Zr4TaN4(001) surface (I4/m), film 9.2 angstroms in thickness by r²SCAN -> N(E) within ~0.2 eV of EF 0.317 states/eV per atom
Y3Zn2Ga(11-20) surface (P-3m1), film 10.0 angstroms in thickness by SOGGA -> N(E) within ~0.2 eV of EF 1.057 states/eV per atom
TaRh2(001) surface (Cmcm), film 5.8 angstroms in thickness by HISS -> N(E) within ~0.2 eV of EF 0.520 states/eV per atom
Ti5PdSb2(100) surface (I4/mcm), film 10.4 angstroms in thickness by SG4 -> N(E) within ~0.2 eV of EF 1.332 states/eV per atom
Hf5MnFe4(110) surface (P4/mmm), film 8.8 angstroms in thickness by HSE06 -> N(E) within ~0.2 eV of EF 0.358 states/eV per atom, spin polarization ratio near the Fermi energy -1.08 %, maximum local spin moment 3.732 μ_B
NbVB(001) surface (I4/mmm), film 6.5 angstroms in thickness by MGGAC -> N(E) within ~0.2 eV of EF 0.647 states/eV per atom
SrAl (R-3m) by r2SCAN-L -> N(E) within ~0.2 eV of EF 0.537 states/eV per atom, avg. Fermi velocity vF 3.181 10⁵ m/s
LuAu4 (I4/m) by HSE06 -> N(E) within ~0.2 eV of EF 0.222 states/eV per atom
Mo4Cr3(100) surface (I4/mmm), film 4.5 angstroms in thickness by HISS (remark: doubtful) -> N(E) within ~0.2 eV of EF 0.650 states/eV per atom
Hf4TiC2N3 (Immm) by HSE06 -> N(E) within ~0.2 eV of EF 0.255 states/eV per atom
NbGe, (001)-oriented film, roughly 10 angstroms thick by r²SCAN -> N(E) within ~0.2 eV of EF 0.432 states/eV per atom
Au2Zn3(100) surface (Fdd2), film 4.6 angstroms in thickness by r2SCAN+D4 -> N(E) within ~0.2 eV of EF 0.357 states/eV per atom
Pt8Al(100) surface (I4/mmm), film 8.3 angstroms in thickness by PBEsol -> N(E) within ~0.2 eV of EF 1.240 states/eV per atom
SrZn (Pnma) by PBEsol -> N(E) within ~0.2 eV of EF 0.884 states/eV per atom
MgHf2Ir3(110) surface (P4/mmm), film 8.9 angstroms in thickness by mBEEF (remark: doubtful) -> N(E) within ~0.2 eV of EF 0.519 states/eV per atom
Hf2Mo2C3 (C2/m), (001) surface, 15.6 Å film by HSE12s -> N(E) within ~0.2 eV of EF 0.352 states/eV per atom